formula, system, functional, remark, result
F substituting for one Si atom at a depth of 3.2 Å in Si-terminated Mo₃Si(110), -, BEEF-vdW on rescaled rev-vdW-DF2 geometries, the same calculation in rev-vdW-DF2 missed its lab check on pure metals, "substitution energy (F taken from gaseous HF minus ½ H2, Si returned to solid Si) 4.95 eV"
the gas-phase reaction AsMe3 + HF → AsMe2F + CH4, -, transition-state theory on ωB97M(2)//PBE0-D3(BJ), not checked against measurements; the barrier from the reactants' complex may be much higher, log10 of the rate per molecule in s⁻¹ under 100 Pa of the co-reactant (200 °C) -19.3; log10 of the rate per molecule in s⁻¹ under 100 Pa of the co-reactant (300 °C) -15.4; log10 of the rate per molecule in s⁻¹ under 100 Pa of the co-reactant (400 °C) -12.6
the reaction Ru(EtCp)(dmpd)* → Ru(cyclo[C(CHCH3)CHCHCHCH])(dmpd)* + H* on Ru(0001) precovered with 5.0 H per nm², "1.59 nm² cell, dmpd: 2,4-dimethylpentadienyl", harmonic transition-state theory on r²SCAN+rVV10//rev-vdW-DF2, "the same calculation in rev-vdW-DF2 missed its lab check on clean surfaces' barriers; the search may have missed a lower arrangement of the layer; may be too fast, as any rise to the separated fragments isn't counted", log10 of the forward rate constant in s⁻¹ (200 °C) 11.4; log10 of the forward rate constant in s⁻¹ (300 °C) 11.7; log10 of the forward rate constant in s⁻¹ (400 °C) 11.9
O vacancy with added N near the interface of SiO2 on Si0.5Ge0.5(001) strained to Si, 0.3 Å into the Si0.5Ge0.5 from interface 1, HISS, one site in one model; shallow levels aren't counted, stable charge with the Fermi level at the VBM of Si0.5Ge0.5 0.00 e; stable charge with the Fermi level at the CBM of Si0.5Ge0.5 -1 e
Ru on Se's site in free-standing monolayer 2H-WSe2, -, r²SCAN+rVV10, "a lower bound, as the guest's own compounds aren't counted; not checked against measurements", "formation energy when neutral (W-rich, with Ru from hcp Ru) 3.78 eV; formation energy when neutral (Se-rich, with Ru from hcp Ru) 4.59 eV"
"InGaZnO₄ (amorphous, low density, 5.24 g/cm³)", "O atom (bonded to 1 In and 3 Zn; 3.10 Å from the defect) at an O vacancy holding two H (charge 0; as two H on metals; the missing O was bonded to 2 In and 2 Zn; nearest metals Zn at 2.1 Å, In at 2.2 Å, Zn at 2.6 Å, In at 3.2 Å and Ga at 3.4 Å)", HSE06 on r²SCAN geometries, such values missed their lab check; a learned potential made the glass; includes a lasting rearrangement of the glass, quadrupole coupling C_Q of ¹⁷O 2.14 MHz
free-standing 2H-WS₂ monolayer with an adsorbed Bi atom, -, r²SCAN+rVV10, -, most stable charge with Fermi level in mid gap 0.00 e
solid Zn4(C4H10NO)3(OMe)(Me)4 (C4H10NO has SMILES CCN([O-])CC), "molecular crystal, space group R3, 1 formula unit per primitive cell", rev-vdW-DF2, this method missed its lab check on differences between like compounds, change in zero-point energy on sublimation -3.2 kJ/mol